DFT results

When Al2BiTe4 (space group P4/nnc, no. 126) is calculated with r2SCAN+rVV10, the ρ is 5.50 g/cm^3, the energy above the convex hull of competing phases is -26 meV/atom and the E_coh per atom is 3.33 eV per atom. We ran DFT-r2SCAN on As2Ca9S6 (space group Pnma, no. 62) and found that its cell volume per atom is 24.8 Å^3/atom. When C4O2Zr9 (space group P-3c1, no. 165) is calculated with DFT-r2SCAN, the ρ is 6.61 g/cm^3, the energy above the convex hull of competing phases is 106 meV/atom, the E_coh per atom is 7.11 eV per atom and the density of states at the Fermi energy is 0.71 per eV per atom. When the (100) surface of FrPaO3 (space group Pm-3m) is calculated with r2SCAN+rVV10 (remark: may be polar), the γ_surf is 1.27 J/m². When LiFe2Pd2 (space group I4/mmm) is calculated with DFT-r2SCAN, the formation enthalpy is -0.20 eV per atom. We ran r2SCAN+U on AlO4W (110) (space group P2_1/c, no. 14) and found that its ionization energy is 5.79 eV. We ran DFT-r2SCAN on Gd3YO6 (space group R-3) and found that its formation enthalpy is -3.74 eV per atom. When LuO3Sc (11-20) (space group P6_3cm, no. 185) is calculated with DFT-r2SCAN, the γ_surf is 1.17 J/m². In experiments on FeB (Pnma), the density is 6.75 g/cm³. We ran DFT-r2SCAN on β-FeB (space group Pnma) and found that its ρ is 6.81 g/cm^3, its energy above the convex hull of competing phases is 19 meV/atom, its E_coh per atom is 5.66 eV per atom and its density of states at the Fermi energy is 0.42 per eV per atom. When Ga3Ge3HNa4O13 (space group R3c, no. 161) is calculated with DFT-r2SCAN, the ρ is 3.36 g/cm^3, the energy above the convex hull of competing phases is 12 meV/atom and the E_coh per atom is 4.58 eV per atom. We ran DFT-r2SCAN on NiRhSi2Y2 (space group Pmc2_1, no. 26) and found that its shear modulus of elasticity is 55 GPa and its E is 144 GPa. When CeO3Tl2 (space group C2/m, no. 12) is calculated with DFT-r2SCAN, the ρ is 8.85 g/cm^3 and the E_coh per atom is 4.82 eV per atom. When NbNi8 (211) (space group I4/mmm, no. 139) is calculated with DFT-r2SCAN, the workfunction is 4.42 eV. We ran DFT-r2SCAN on B6O12TeZn4 (space group I-43m, no. 217) and found that its ρ is 4.61 g/cm^3, its energy above the convex hull of competing phases is 1 meV/atom and its E_coh per atom is 5.65 eV per atom. We ran DFT-r2SCAN on BeBr6Pt (space group Ibam, no. 72) and found that its formation enthalpy is -0.61 eV per atom. When a H interstitial defect (H_i) in Cu2Er5Pd2 (space group I4/mmm, no. 139) is calculated with DFT-r2SCAN (remark: in a cell of 18 atoms), the binding energy of a single interstitial H atom is 1.18 eV and the volume change on inserting one H atom is 2.1 Å^3.